Computed values

When Zn2CoF6 in R-3m is calculated with r²SCAN+U, the average volume per atom is 12.2 Å³/atom. We ran r²SCAN+rVV10 on SnFeSe3 in P-1 and found that its largest atomic magnetic moment is 3.27 μ_B, its spontaneous magnetization is 0.00 T and its energy of the lowest non-ferromagnetic order relative to the ferromagnetic state is -159 meV per magnetic atom.